First-principles data

CuSbSnS4 (Imma), Ti substituting for Sn, 1 in 4 / hybrid DFT (HSE06) / substitution energy: -3.27 eV
CuK4RbSb2 (R-3m), neutral O at an interstitial site (O_i), 32-atom cell / r²SCAN+rVV10 / calculated widest gap near the Fermi level: 1.087 eV / calculated gap between filled and empty levels: 1.087 eV
FeMn3 (P63/mmc), (0001)-oriented surface, 11.7 Å film / DFT (PBEsol) / work function: 5.05 eV
In3Se4 (R-3m), P incorporated on the Se sublattice (PSe) (3-fold site), 1 in 16 / r²SCAN+D3(BJ) / density of states within about 0.4 eV of the Fermi level: 0.130 states/eV per atom
SrNi2ZnF8 (Cmmm), O substituting for F (next to 2 Ni and 1 Zn), 1 in 32 / hybrid DFT (HSE06) / substitution energy: 3.13 eV
Mg2P4SiSn (I-4) / MACE-MPA-0 (machine-learned potential) / shear modulus (Hill average): 28.66 GPa / Young's modulus (Hill average): 76.53 GPa / elastic constant C11: 107.7 GPa / elastic constant C12: 64.96 GPa / elastic constant C13: 64.61 GPa / elastic constant C33: 94.60 GPa
Nb5Ta2Ti (I4/mmm), neutral missing Nb atom (VNb) (next to 8 Nb), 32-atom cell, from the pure elements / DFT (PBEsol) / formation energy: 2.90 eV
CuSiY (P-6m2), neutral Cu-on-Y antisite defect (CuY), 36-atom cell / r²SCAN+SOC / density of states within about 0.4 eV of the Fermi level: 0.520 states/eV per atom
Ca3Mg2In2 (Immm), (100) surface, 9.3 Å film / hybrid DFT (HSE06) / calculated band gap: 0.00 eV
F6LiSrZn (P312), (11-20)-oriented surface, 10.3 Å film / DFT (PBEsol) / work function: 8.56 eV
Mo6W (I4/mmm), (101)-oriented surface, 9.3 Å film / hybrid DFT (HSE06) (remark: doubtful: it includes the strain energy of another functional's geometry) / surface energy: 3.74 J/m²
BiPtS (P213), (001)-oriented surface, 12.6 Å film / MS-B86bl / calculated band gap: 0.00 eV
gadolinium phosphide, slab cut parallel to the (001) plane, about 8 Å thick / DFT (PBEsol) / net magnetic moment: 3.50 μB per atom
LaYPS (R3m), (11-20) surface, 4.0 Å film / HSEsol+SOC / work function: 2.45 eV
O3ScV (R-3), (0001)-oriented surface, 9.3 Å film / DFT (PBEsol) / density of states within about 0.2 eV of the Fermi level: 0.473 states/eV per atom / spin polarisation near the Fermi level: 98.39 % / largest spin moment on one atom: 1.582 μB
MnRu6V5 (Cmmm), (010)-oriented surface, 18.9 Å film / WC (remark: not the ground state) / work function: 4.57 eV